crystal & symmetry & theory & static relative permittivity & observed \\
\hline
BiAsO3 & P21/c & r2SCAN+D4 & 23.4 & - \\
KGaO2 & Pna21 & r2SCAN & 8.0 & - \\
CaFe2O4-type BaLa2O4 & - & PBE0 & 30.3 & - \\
Al2O3 & Cmc21 & r2SCAN & 5.2 & Al2O3 (phase not stated): static permittivity 9.7 (ceramic) \\
LaY2Ta3O12 & C2/c & r2SCAN & 21.1 & - \\
V2W2O11 & P-1 & r2SCAN+U & 65.4 & - \\
CuTa3O8 & P21/c & r2SCANh & 30.2 & - \\
LaRhWO6 & C2/m & r2SCAN+U & 18.3 & - \\
HfO(SeO3) & C2/c & r2SCAN+D4 & 11.2 & - \\
ZnAlON & I212121 & r2SCANh & 8.9 & - \\
chalcopyrite BeSiAs2 & - & r2SCANh & 10.1 & - \\
SrGa2TiN4 & P3121 & r2SCAN & 13.2 & - \\
Sn2B3N3F4 & P1 & HSE06 & 10.7 & - \\
Al3O3(PO4) & R3m & r2SCAN & 7.0 & - \\
NdTiNbO6 & P3 & r2SCANh & 30.2 & NdTiNbO6 (Pnma): static permittivity 52 (ceramic, at 4.93 GHz) \\
GaVO4 & Cmcm & r2SCAN+U & 10.4 & - \\